* beta-Si3N4 (P63/m), Vac(Si)-Ge(Si) complex, charge -1, spin 1/2, about C1 symmetry, nucleus: Si with 4 N at 1.69 to 1.74 Å, 1.69 Å from the atom with the most spin: DFT-HSE06 (remark: the isotropic part lacks core polarization) ²⁹Si principal hyperfine coupling constant (smallest in magnitude) 19.1 MHz, median-magnitude eigenvalue of A(²⁹Si) 26.5 MHz, ²⁹Si principal hyperfine coupling constant of largest magnitude 27.3 MHz
* α-quartz SiO2 (P3221), Cu(i)-C(Si) complex, charge +2, spin 1/2, about C1 symmetry, nucleus: Si with 4 O at 1.59 to 1.68 Å and 1 Cu at 2.61 Å, 2.61 Å from the atom with the most spin: DFT-HSE06 (remark: the isotropic part lacks core polarization) ²⁹Si principal hyperfine coupling constant (smallest in magnitude) 6.45 MHz, median-magnitude eigenvalue of A(²⁹Si) 7.92 MHz, ²⁹Si principal hyperfine coupling constant of largest magnitude 8.93 MHz
* diamond cubic Si (Fd-3m), Zn on Si's site, charge -1, spin 1/2, about Cs symmetry, nucleus: Si with 4 Si at 2.35 to 2.36 Å, 5.98 Å from the atom with the most spin: DFT-HSE06 (remark: the isotropic part lacks core polarization) ²⁹Si principal hyperfine coupling constant (smallest in magnitude) -5.84 MHz, median-magnitude eigenvalue of A(²⁹Si) -6.04 MHz, ²⁹Si principal hyperfine coupling constant of largest magnitude -16.3 MHz
* 4H-SiC, H(i)-Mg(Si) complex, 4H polytype, charge +1, spin 1, on the quasi-cubic site of Si, about Cs symmetry, nucleus: Si with 4 C at 1.85 to 1.88 Å, 1.85 Å from the atom with the most spin, mean of 2 alike: DFT-HSE06 (remark: the isotropic part lacks core polarization) ²⁹Si principal hyperfine coupling constant (smallest in magnitude) 13.2 MHz, median-magnitude eigenvalue of A(²⁹Si) 13.3 MHz, ²⁹Si principal hyperfine coupling constant of largest magnitude 13.9 MHz